Computed values

Calculations on a neutral V-on-Nb antisite in Nb2VPd9 in P4/mmm (24-atom cell) with r²SCAN (remark: doubtful: the run may have ended in a false, metastable or unconverged electronic or spin state) yield a total spin moment per cell of 6.856 μ_B and a highest spin magnetic moment among all atomic sites of 2.202 μ_B.
With HSE06, we obtain for K5AuO2Te in P4/mmm a ΔE_f of -1.08 eV atom⁻¹.
With HSE06, we obtain for a neutral missing P atom (v_P) in InGaAl2P4 in I-42m (40-atom supercell, elemental reference states) (remark: doubtful: it includes the strain energy of another functional's geometry) a formation energy of 4.11 eV.
Calculations on Sn3PtS4Se4 in Pm with r2SCAN+D3(BJ) yield a lattice constant a of 6.416 Å, a cell parameter along the b axis of 3.714 Å and a lattice parameter c of 11.95 Å.
Calculations on NaTlCl4 in I41/a with PBEsol yield a ΔE_f of -1.09 eV atom⁻¹.
With HSE06, we obtain for Mg4In3 in P63/m a N(E) within ~0.4 eV of E_F of 0.375 states/eV per atom.
With r2SCAN+rVV10, we obtain for a Pb atom occupying a Fe lattice site (Pb_Fe) in Cs4KLiFe2F12 in R-3m (substituted fraction x = 1/4) a total spin moment per cell of 16 μ_B and a highest spin magnetic moment among all atomic sites of 4.144 μ_B.
Calculations on a P atom occupying an As lattice site (P_As) in RbK2Cu3As2 in R-3m (substituted fraction x = 1/8) with r2SCAN50 yield a computed widest DOS gap near the Fermi level E_F of 4.322 eV and a computed energy gap between occupied and unoccupied states of 4.322 eV.
Calculations on Ge2ZnO2BrCl in P-1 with GAM (remark: doubtful: it includes the strain energy of another functional's geometry) yield a ΔE_mix vs. C2/m Ge2ZnO2Cl2 and C2/m Ge2ZnO2Br2 of 0.561 meV/atom.
With PET-OMat-S (machine-learned potential), we obtain for the (001) facet of PdNi2B in Cmcm (10.0 Å thick layer) a surface energy γ of 1.92 J/m^2.
With PBEsol+DMFT, we obtain for a Ta atom occupying a Zr lattice site (Ta_Zr) in ScZrRuFe in F-43m (substituted fraction x = 1/8) a largest long-lived d-shell local moment in the paramagnetic state of 0.365 μ_B and a highest instantaneous on-site magnetic moment of the d electrons of 1.730 μ_B.
With r²SCAN, we obtain for a neutral missing O atom (v_O) (site 2 of 5) in γ-PbGe4O9 (28-atom supercell, elemental reference states) a formation energy of 3.93 eV.
Calculations on BiInO3 in R3c with r²SCAN yield a computed widest DOS gap near the Fermi level E_F of 3.539 eV and a computed energy gap between occupied and unoccupied states of 3.539 eV.
Calculations on the (11-20) facet of Fe3Ga2 in R-3m (6.1 Å thick layer) with PBEsol yield a work function Φ of 4.70 eV.
With mBEEF, we obtain for Mg5In2Ga in C2/m a N(E) within ~0.4 eV of E_F of 0.363 states/eV per atom.
With PBEsol, we obtain for Rb2K2Mg4Bi3Sb in I4mm a V/N of 33.7 Å3/atom.
With LDA, we obtain for neutral antisite Ag on the Y sublattice (Ag_Y) in Y2AgGa9 in P4/mmm (24-atom supercell, elemental reference states) (remark: doubtful: it includes the strain energy of another functional's geometry) a formation energy of 2.76 eV.
With HSE06, we obtain for B substituting for C (site 6 of 7) in Hf2Ta3Nb2C7 in I4mm (14.3% B) a N(E) within ~0.4 eV of E_F of 0.246 states/eV per atom.
Calculations on Y5SiSe5 in P-1 with r²SCAN yield a lattice constant a of 5.764 Å, a cell parameter along the b axis of 7.098 Å and a lattice parameter c of 8.159 Å.
Calculations on an isolated sheet of Mo2SeS3 in Pm (2 layers thick) with r2SCAN+D3(BJ) (remark: doubtful) yield an E_vac − E_CBM of 4.75 eV.
With SevenNet-l3i5 (machine-learned potential), we obtain for Zn substituting for Al in Ta5Al3C in P-31m (1 in 18) a ΔE_sub of 0.71 eV.
Calculations on a Nb atom occupying a Pt lattice site (Nb_Pt) in L12-ordered CrPt3 (substituted fraction x = 1/24) with PBEsol+DMFT yield a largest long-lived d-shell local moment in the paramagnetic state of 3.495 μ_B and a highest instantaneous on-site magnetic moment of the d electrons of 3.744 μ_B.
Calculations on the (10-10) facet of Y3NiGa3Si2 in P-62m (17.6 Å thick layer) with r2SCAN+rVV10 yield a work function Φ of 3.11 eV.
With BEEF-vdW, we obtain for Co substituting for Ru (next to 8 Al, 2 Ni and 4 Ru) in Ru5Ni2Al7 in P4/mmm (10% Co) a N(E) within ~0.4 eV of E_F of 0.560 states/eV per atom.